DFT results

Within HSE06 hybrid DFT, a Na$_{3}$Bi(10$\bar{1}$1) slab in P$\bar{3}$c1 (10.3 Å film) is found to have an electron affinity of 3.11 eV.

An atomically thin sheet of ScInS$_{3}$ was studied in BLYP, where its electron affinity equals 4.32 eV.

Within HSE06 hybrid DFT, the (11-20) surface of SrCoSeO6 in P312 (7.3 Å film) is found to have an electron affinity of 5.28 eV.

the (11-20) AuNSr2 surface in R3m, No. 160 (thickness t = 5.7 Å) was studied in DFT (PBEsol), where its electron affinity equals 2.62 eV.

Y substituting for Sc in a sheet of ScSe2 (1 in 12) was studied in HSE06 hybrid DFT, where its electron affinity equals 4.02 eV.

a Mg$_{3}$SSe$_{2}$(100) slab in Immm (9.5 Å film) was studied in SCAN, where its electron affinity equals 3.55 eV.

Within r2SCAN+SOC, a SrAs(11$\bar{2}$0) slab in P$\bar{6}$m2 (14.4 Å film) is found to have an electron affinity of 2.39 eV.

Within HSE06 hybrid DFT, a Pb$_{5}$SSe$_{3}$Te(010) slab in Cm (6.5 Å film) is found to have an electron affinity of 3.76 eV.

a ScNbO$_{4}$(010) slab in C2/c (10.5 Å film) was studied in WC (remark: doubtful: the cells may differ in a second way, such as a distortion that only some of them made, so their differences needn't come from the stated change), where its electron affinity equals 3.04 eV.

Within BEEF-vdW, an InAlSe$_{2}$(010) slab in Cc (4.3 Å film) is found to have an electron affinity of 3.53 eV.

An atomically thin sheet of CaSb$_{2}$O$_{4}$ in C2/m (2 layers) was studied in rVV10, where its electron affinity equals 2.50 eV.

Within DFT (PBEsol), a Cs$_{2}$GeBr$_{6}$(110) slab in Fm$\bar{3}$m (3.8 Å film) is found to have an electron affinity of 4.72 eV.

Within r2SCAN+rVV10, a sheet of La2PbI2 in P-3m1 (2 layers) is found to have an electron affinity of 4.08 eV.

Within vdW-DF-C09, a Mg$_{2}$RuH$_{6}$(111) slab in Fm$\bar{3}$m (15.2 Å film) is found to have an electron affinity of 2.24 eV.

a MgCd$_{2}$S$_{2}$Te(11$\bar{2}$0) slab in P3m1 (6.4 Å film) was studied in HSE06 hybrid DFT, where its electron affinity equals 3.44 eV.

Within HSE06 hybrid DFT, the (111) surface of Rb2PdI6 in Fm-3m (6.4 Å film) is found to have an electron affinity of 5.00 eV.

an ilmenite NiTiO$_{3}$(11$\bar{2}$0) slab (10.0 Å film) was studied in r2SCAN+rVV10 (remark: not the ground state), where its electron affinity equals 5.06 eV.

The (10-10) surface of FrRb2Br3 in P-3m1 (4.3 Å film) was studied in DFT (PBEsol), where its electron affinity equals 1.86 eV.

a BaMgO$_{2}$(001) slab in Pnma (12.0 Å film) was studied in DFT (PBEsol), where its electron affinity equals 1.94 eV.

Within DFT-LDA, the (100) surface of CaInClBr2 in Cmcm (8.5 Å film) is found to have an electron affinity of 3.28 eV.

Within HSE06 hybrid DFT, a Li$_{2}$CaAg$_{2}$P$_{2}$(10$\bar{1}$1) slab in R$\bar{3}$m (10.9 Å film) is found to have an electron affinity of 2.89 eV.

Within PBEsol+D3, an atomically thin sheet of InAlCl$_{6}$ in C2 (2 layers) is found to have an electron affinity of 3.87 eV.

a BaSnNb$_{2}$O$_{8}$(100) slab in C2/m (4.5 Å film) was studied in HSE06 hybrid DFT, where its electron affinity equals 3.67 eV.

a Si$_{3}$C$_{2}$Ge(100) slab in Pmn2$_{1}$ (6.2 Å film) was studied in DFT (PBEsol), where its electron affinity equals 4.68 eV.

a MgBiO$_{3}$(11$\bar{2}$0) slab in R$\bar{3}$ (8.4 Å film) was studied in DFT-LDA, where its electron affinity equals 5.17 eV.

Within r2SCAN+D4, a CuInS$_{2}$(11$\bar{2}$0) slab in R3m (9.7 Å film) is found to have an electron affinity of 4.47 eV. Experiment gives CuInS2 (chalcopyrite, I-42d) an electron affinity of 4.04 eV.

Within r2SCAN meta-GGA, a CaZnPH(11$\bar{2}$0) slab in R$\bar{3}$m (9.9 Å film) is found to have an electron affinity of 2.78 eV.

a Sr$_{2}$AgBi(110) slab in Fm$\bar{3}$m (11.2 Å film) was studied in r2SCAN meta-GGA, where its electron affinity equals 2.79 eV.

Within HSE06 hybrid DFT, an alpha-Mg$_{2}$C$_{3}$(001) slab (3.7 Å film) is found to have an electron affinity of 2.00 eV.

an In$_{2}$Ga$_{2}$P$_{3}$As(010) slab in Cm (10.1 Å film) was studied in DFT (PBEsol), where its electron affinity equals 3.94 eV.

Within MS-PBEl, an In$_{6}$PSb$_{5}$(100) slab in C2 (20.4 Å film) is found to have an electron affinity of 4.18 eV.

Within r2SCAN meta-GGA, the (010) surface of Pb3CdSeTe3 in Cm (11.0 Å film) is found to have an electron affinity of 3.94 eV.